r²SCAN+rVV10 run on bare Mo(110), TaCl5 adsorbed on a full inhibitor layer of butanethiol (bound by BuSH → C4H9S* + ½ H2; 5.9 per nm²), 1.54 nm² cell finished: shortest distance from the molecule's Ta to an inhibitor's H = 2.65 Å, height of the precursor's Ta above the undisturbed layer's top heavy atom = 3.0 Å, net Bader charge of the adsorbed molecule = -0.39 e